DFT results

Within DFT-r2SCAN, tetragonal ThNi₂Si₂ (I4/mmm, No. 139) is found to have a formation energy of -0.86 eV atom⁻¹. monoclinic Ta(AsO₃)(TeO₃) (P2₁, No. 4) was studied in r2SCAN+rVV10, where its formation energy equals -1.93 eV atom⁻¹. rhombohedral Rb₄Zn₇Pb₆Sb₁₀ (R3c, No. 161) was studied in DFT-HSE06, where its formation energy equals -0.21 eV atom⁻¹. Within DFT-r2SCAN, orthorhombic YSb₃Te₇Se₂ (C222₁, No. 20) is found to have a formation energy of -0.41 eV atom⁻¹. Within DFT-r2SCAN, ScSbTe3 (R3m) is found to have a formation energy of -0.77 eV atom⁻¹. tetragonal ScZrSb₂ (P4/mmm, No. 123) was studied in r2SCAN+rVV10, where its formation energy equals -0.93 eV atom⁻¹. trigonal Ta₉Os₈AuSn₃Sb₆ (P31m, No. 157) was studied in DFT-r2SCAN, where its formation energy equals -0.28 eV atom⁻¹. monoclinic GeN₂S₂O₈F₆ (P2₁/c, No. 14) was studied in rev-vdW-DF2, where its formation energy equals -1.35 eV atom⁻¹. Within DFT-r2SCAN, orthorhombic MnCmO₃ (Pnma, No. 62) is found to have a formation energy of -2.88 eV atom⁻¹. monoclinic CsVWO₆ (Cc, No. 9) was studied in HSEsol, where its formation energy equals -2.35 eV atom⁻¹. orthorhombic BaAg₈ (Cmcm, No. 63) was studied in DFT-PBEsol, where its formation energy equals -0.05 eV atom⁻¹. Within DFT-r2SCAN, monoclinic In₂GaC (P2₁/c, No. 14) is found to have a formation energy of 0.05 eV atom⁻¹.